First-principles data

Crystal	Case	Functional	Remark	First VDE of the corresponding monoanion [eV]
gaseous SePhCl	name: chloro(phenyl)selenium	ωB97M-V//ωB97X-D3(BJ)	not checked against measurements; spin-contaminated	3.17